Simulation summary

According to r2SCAN, Cu2O with 10^17.5 sodium dopant atoms per cubic centimetre, synthesized at 450 °C with the anion share set to 1 has an acceptor ionization energy of 0.145 eV.